DFT results

1. MgZn4Te5 (R3m), (11-20) surface, 6.5 Å film: DFT (r2SCAN) E_vac − E_VBM 5.54 eV
2. MoNbS4 (P-6m2, no. 187), Sb_Nb defect, biaxial ε∥ = +3% on (0001), doping level 1/4: PET-OMat-S (machine-learned potential) (remark: doubtful: it includes the strain energy of another functional's geometry) substitutional energy 4.75 eV
3. ordered Cd0.8Hg0.2S0.2Se0.8 (Cm, no. 8): DFT (PBEsol) V/N 27.7 Å³/atom
4. Nb2Se3 (P21/m, no. 11), (010) slab, 3.4 Å slab: r2SCAN+D3(BJ)-ATM EA 4.67 eV
5. GeSiO4 (C2221), (110) surface, 15.0 Å film: LAK calculated minimum direct band gap 5.044 eV
6. InCu3O2 (P2), (100) surface, 9.1 Å film: PBE+U (remark: doubtful: it includes the strain energy of another functional's geometry) surface energy γ 0.47 J/m^2
7. 1T-titanium diselenide, Sb_Se defect, substitution level 1/18: r2SCAN+D3(BJ) electronic DOS in a window of about ±0.4 eV centered on the Fermi energy 0.321 states/eV per atom
8. ordered Sn0.25Si0.25Ge0.5 (R3m, no. 160), (11-20) slab, film thickness: 8.4 Å, termination: H: DFT (PBE) EA 3.63 eV
9. CuPt-ordered In0.5Ga0.5Sb (R3m, no. 160), (11-20) slab, 6.8 Å slab: DFT (PBE) EA 4.44 eV
10. Si3Ge (Cc): DFT (LDA) calculated bandgap energy 0.00 eV
11. Ti (P6/mmm), (0001) surface, 13.0 Å film: DFT (PBE) (remark: doubtful: it includes the strain energy of another functional's geometry) surface energy γ 2.52 J/m^2; vs measured: Ti (phase not stated): mean surface energy = 1.69 J/m² (at melting point)
12. bcc chromium, (001) slab, 4.2 Å slab: vdW-DF2 (remark: doubtful: it includes the strain energy of another functional's geometry) surface energy γ 2.67 J/m^2; vs measured: Cr (Im-3m): mean surface energy = 2.3 J/m² (at the melting point)